DFT results

ordered Ta0.25Nb0.75C [Pmm2], (100) plane strained biaxially by +3.6% | GGA-PBEsol | DOS near E_F (about ±0.4 eV) 0.239 states/eV per atom | ΔE vs. the undeformed cell 58.41 meV per atom | avg. in-plane stress (+ = tension) 21.76 GPa
Ti3VO8 [C2/m], +1.5% uniaxial strain along [010] | GGA-PBEsol (remark: doubtful) | DOS near E_F (about ±0.4 eV) 0.279 states/eV per atom | DOS spin polarization near E_F 89.60 %
Mg4SSeTe2 [Pm] | PBE0@PBE | calculated lowest direct band-gap energy E_dir 2.998 eV
Ga2O3 [R-3], -1.2% uniaxial strain along [0001] | GFN1-xTB (tight binding) | ΔE vs. the undeformed cell 0.718 meV per atom | uniaxial stress σ (positive in tension) -1.782 GPa
cubic perovskite SrTiO3, lattice parameters set to CaTiO3 values | GW (G0W0@PBE) | calculated lowest direct band-gap energy E_dir 3.684 eV; vs experiment: unstrained SrTiO3 (Pm-3m): smallest direct gap 3.74 eV (photoelectrolysis quantum efficiency)
ordered AlAs0.5Sb0.5 [P-4m2] | GGA-PBEsol | lowest zone-center optical phonon frequency (negative if imaginary) 74.45 cm-1
BaCo8P4 (barium cobalt phosphide) [I4/m] | GGA-PBE | formation energy from the elements -0.57 eV per atom
Ba4Ta2O9 (barium tantalum oxide) [P63/m], (0001) plane strained biaxially by +2.4% | GGA-PBE | calculated lowest direct band-gap energy E_dir 4.190 eV
HfSe3 (hafnium selenide), two-dimensional (2D) nanosheet, lattice parameters set to HfTe3 values | MACE-MPA-0 (machine-learned potential) (remark: without LO-TO splitting) | top zone-centre optical mode 261 cm-1
ordered CdSe0.5Te0.5 [R3m] | bond-order (force field) | cell volume per atom 30.7 Å³ per atom
SnMgO2 (tin magnesium oxide) [P4/nmm] | PBE+D3(BJ) | cell volume per atom 14.5 Å³ per atom
Mg2CdZnO4 (magnesium cadmium zinc oxide) [Pmm2] | GGA-PBEsol | cell volume per atom 10.4 Å³ per atom
SrCaTiMnO6 [Pmmm], (001) plane strained biaxially by -0.75% | GGA-PBEsol | longest Ti bond length in the first coordination shell 1.928 Å | lattice strain perpendicular to the (001) planes 0.505 %
MgZn2HgSe4 (magnesium zinc mercury selenide) [Pmm2], (001) plane strained biaxially by +1% | PBE+D3(BJ) | lowest zone-center optical phonon frequency (negative if imaginary) 22.29 cm-1
MgSn2ZnO4 (magnesium tin zinc oxide) [P4/nmm] | PBE+D3(BJ) | average electron effective mass 0.41 m0
AuAg7InGa [Pm] | vdW-DF-C09 | DOS near E_F (about ±0.2 eV) 0.266 states/eV per atom